- bare Ru(0001), C atom (in C6H5S; bonded to H and 2 C, and to Ru of the surface; C-C 1.43 to 1.44 Å, C-surface Ru 2.55 Å; one of 2 alike) of reacted PhSH (split into C6H5S (on Ru) and H (on Ru)), coverage 0.99 per nm²: RPBE ΔSCF on r2SCAN+rVV10 geometries (remark: its lab check passed, but had no case like this; other products may be lower) binding energy of the C 1s photoemission line (zero at the Fermi level, calibrated using one measured line) 284.48 eV
- hydroxylated α-Al2O3(0001) slab carrying 15.3 bridging OH groups per square nanometer of surface, C atom (in C8H8O2Ru; bonded to O and Ru; one of 2 alike) of the adsorbed product of the step Ru(chd)(CO)3 → Ru(chd)(CO)2* + CO (chd = 1,3-cyclohexadiene), θ = 0.73 nm⁻²: HSE06 ΔSCF on r2SCAN+rVV10 geometries (remark: its lab check passed, but had no case like this; the product may have lower forms) C 1s BE (vs. E_vac of the adsorbate-free surface, one-point calibration to experiment) 291.59 eV
- (110) surface of molybdenum with a 2×1 superstructure of oxygen in threefold hollows at half-monolayer coverage, C atom (bonded to 3 H and C) of intact adsorbed EtOH, θ = 0.89 nm⁻²: PBEsol ΔSCF on r2SCAN+rVV10 geometries (remark: the hole is probably overscreened in this small cell) binding energy of the C 1s photoemission line (zero at the Fermi level, calibrated using one measured line) 285.75 eV
- bare Si(100) in the p(2×2) buckled-dimer reconstruction, C atom (in C2H6N; bonded to 3 H and N; 1.7 Å above the adsorbate-free surface's top heavy atom) of reacted Sn(NMe2)4 (split into C6H18N3Sn (on Si) and C2H6N (on Si)), θ = 0.85 nm⁻²: PBEsol ΔSCF on r2SCAN+rVV10 geometries (remark: its lab check passed, but had no case like this; other products may be lower) C 1s BE (vs. E_vac of the adsorbate-free surface, one-point calibration to experiment) 290.46 eV